[DFT (PBE)] MgMn4Ge [Pmc21]: a = 3.977 angstrom, cell parameter along the b axis = 7.818 angstrom, c = 5.315 angstrom
[DFT (r2SCAN)] Sr2LaNiO5 [Cmc21, #36]: maximum atom-resolved spin moment = 1.920 Bohr magnetons
[DFT (PBEsol)] CsOs2O6 [Fd-3m]: volume = 14.5 Å^3/atom
[DFT (PBE)] In2Ga4Se3S3, two-dimensional structure, +3% uniaxial strain along the shortest lattice vector: computed Eg (direct) = 1.925 eV